First-principles data

## Ta2Si [I4/mcm], stoichiometric crystal
PBEsol + transition-state theory with r²SCAN vibrations results
remark: the same calculation in r2SCAN missed its lab check on diffusion in compounds; a lower path may exist
local Arrhenius slope −k<sub>B</sub> ∂ln D/∂(1/T) at 300 °C for net-transport, non-tracer D of Ta along c: 5.83 eV
base-10 logarithm of the net-transport diffusion coefficient of tantalum along [001], as distinct from its tracer value, in cm²/s at 100 °C: -79.3
base-10 logarithm of the net-transport diffusion coefficient of tantalum along [001], as distinct from its tracer value, in cm²/s at 300 °C: -51.9
base-10 logarithm of the net-transport diffusion coefficient of tantalum along [001], as distinct from its tracer value, in cm²/s at 400 °C: -44.3